amorphous form of InGaZnO4, Zn atom (bonded to 4 O; 3.44 Å from the defect) at interstitial H (charge -1; as H on metal; nearest metals Zn at 1.6 Å, Zn at 1.7 Å, Zn at 3.0 Å, Ga at 3.1 Å and Zn at 3.2 Å) by DFT-r2SCAN (remark: not checked against measurements; a learned potential made the glass; usually not the lowest form at this charge; without the cell's charged background, about 0.2 eV higher per unit of positive charge; with the core hole its sign may differ) → Zn 1s binding energy shift in the initial-state approximation, relative to the Zn mean in the pristine film 0.32 eV, Zn 1s binding energy shift in the initial-state approximation, relative to the same atom without the defect 0.06 eV